DFT results

Formula & Symmetry & System & Method & Result \\
\hline
RbHS & Cmcm & (100) slab, 4.9 Å film & HSE & calculated E$_{gap}$ 4.08 eV \\
Hf$_{6}$MnZn$_{5}$ & Immm & (001) slab, 13.7 Å film & HSE & DOS within ~0.2 eV of E$_{F}$ 0.539 states/eV per atom \\
HfSiO4 & I41/amd & V substituting for Hf, 25% V & r²SCAN & total spin moment m$_{s}$ of the cell 1 μ_B; maximum spin magnetic moment on a single atom 0.984 μ_B \\
GeSb$_{4}$S$_{7}$ & P$\bar{3}$m1 & Ag at the Ge position (Ag$_{\mathrm{Ge}}$), 1 in 4 & LDA & calculated widest DOS gap near the Fermi level E$_{F}$ 0.312 eV; calculated HOMO-LUMO gap 0.000 eV \\